{"formula": "B2 FeCo", "sg": "Pm-3m", "case": "temperature: 300", "xc": "PET-OMat, anharmonic (SCPH), on a structure that the potential relaxed and DFT didn't", "lowest static frequency in the superlattice at 300 K by SCPH in a learned potential [cm⁻¹]": 70, "static frequency of the softest mode that doubles the cell at 300 K by SCPH in a learned potential [cm⁻¹]": 140, "anharmonicity σ, with zero-point motion, at 300 K by SCPH in a learned potential": 0.15, "vibrational free energy at 300 K by SCPH in a learned potential [meV per atom]": -0.7, "temperature from which it is stable by SCPH in a learned potential [K]": 0.0, "anharmonicity σ, without zero-point motion, at 300 K by SCPH in a learned potential": 0.15}
{"formula": "cobalt gallium germanide Co3GaGe2", "sg": "P6/mmm", "case": "(30-31) surface plane", "xc": "DFT-r2SCAN", "work function [eV]": 4.5}
{"formula": "Cd2SnSiP4", "sg": "I-4", "xc": "DFT-r2SCAN", "energy of formation [eV/atom]": -0.2}
{"formula": "silver copper chloride Ag3CuCl4", "sg": "Pmn2_1", "xc": "an optimally tuned hybrid (PBE-based)", "tuned share of exact exchange at short range [%]": 31.6, "spread of the Wannier function that it's tuned on [Å²]": 3.30}